First-principles data

crystal; space group; functional; result
HfZrSeS5; Pm; r²SCAN+rVV10 shifted to the HSE06 gap; "refractive index extrapolated to infinite wavelength 2.79; high-frequency relative permittivity 7.80; optical constant n at 589 nm 3.11; zero-frequency electronic birefringence Δn(0) 0.386; double refraction for 589 nm light 0.552; direct absorption edge (α = 1 μm⁻¹) 2.18 eV"
RhRbF6; R-3, #148; r²SCAN shifted to the HSE06 gap; "refractive index extrapolated to infinite wavelength 1.76; high-frequency relative permittivity 3.12; optical constant n at 589 nm 2.61; zero-frequency electronic birefringence Δn(0) 0.084; double refraction for 589 nm light 1.869; direct absorption edge (α = 1 μm⁻¹) 2.09 eV"
CrCs2H5; P4/mmm, #123; r²SCAN shifted to the HSE06 gap; "refractive index extrapolated to infinite wavelength 1.71; high-frequency relative permittivity 2.94; optical constant n at 589 nm 1.76; zero-frequency electronic birefringence Δn(0) 0.021; double refraction for 589 nm light 0.025; Abbe coefficient 21"
UTl2GeTe4; P2/m, #10; r²SCAN+rVV10 shifted to the HSE06 gap; "refractive index extrapolated to infinite wavelength 3.52; high-frequency relative permittivity 12.4; optical constant n at 589 nm 3.99; zero-frequency electronic birefringence Δn(0) 0.116; double refraction for 589 nm light 1.089; direct absorption edge (α = 1 μm⁻¹) 1.56 eV"